When a carbon-for-oxygen substitution paired with an iron-for-gallium substitution in monoclinic Ga₂O₃ (charge +1, spin 2, on the Ga site with 6 O at a mean 2.00 Å and the O site with 3 Ga at a mean 1.87 Å, about Cs symmetry, nucleus: Ga with 3 O at 1.83 to 1.90 Å and 1 C at 1.99 Å, 3.32 Å from the atom with the most spin, mean of 2 alike) is calculated with r2SCAN on HSE06 geometries (remark: may be spin-contaminated), the e²qQ/h for ⁶⁹Ga is -28.7 MHz and the atomic spin population (Voronoi partitioning) is 0.001 electrons. When an indium-for-gallium substitution paired with a manganese-for-gallium substitution in GaN (charge 0, spin 2, about Cs symmetry, nucleus: Ga with 4 N at 1.94 to 1.96 Å, 3.13 Å from the atom with the most spin, mean of 2 alike) is calculated with r2SCAN on HSE06 geometries, the e²qQ/h for ⁶⁹Ga is 5.18 MHz and the atomic spin population (Voronoi partitioning) is 0.005 electrons. We ran HSE on a gallium-for-germanium substitution paired with a gallium-for-germanium substitution in rutile GeO₂ in P4₂/mnm (charge 0, spin 1, about Cs symmetry, nucleus: Ga with 6 O at 1.89 to 2.06 Å, part of the defect, 2.06 Å from the atom with the most spin) and found that its e²qQ/h for ⁶⁹Ga is -14.6 MHz, its quadrupole asymmetry parameter is 0.39, its atomic spin population (Voronoi partitioning) is -0.006 electrons, its s contribution to the site's PAW-sphere spin magnetisation is -0.002 electrons, its PAW-sphere p spin population of the atom is -0.005 electrons and its Nd↑ − Nd↓ in the atom's PAW sphere is -0.001 electrons. When an aluminum-for-titanium substitution paired with a gallium-for-titanium substitution in rutile (TiO₂) (charge -1, spin 1/2, about C1 symmetry, nucleus: Ga with 6 O at 1.94 to 2.06 Å, part of the defect, 2.06 Å from the atom with the most spin) is calculated with DD-PBE0 on HSE06 geometries (remark: this charge is never the stable one), the e²qQ/h for ⁶⁹Ga is -9.17 MHz and the atomic spin population (Voronoi partitioning) is -0.006 electrons. When Re on Ga's site in InGaZnO4 in P2/m (Ga and Zn ordered in rows, charge +2, spin 1, about Cs symmetry, nucleus: Ga with 4 O at 1.85 to 1.91 Å, 3.26 Å from the atom with the most spin) is calculated with r2SCAN on HSE06 geometries, the e²qQ/h for ⁶⁹Ga is 11.1 MHz and the atomic spin population (Voronoi partitioning) is 0.010 electrons.